DFT results

At the r2SCAN level, Ag₃AuTeSe (R3) (-0.8% isotropic strain within the (0001) plane) shows a mean atomic volume of 24 A^3/atom.
According to PBEsol, Pb2STe (R-3m) has a mean atomic volume of 29 A^3/atom.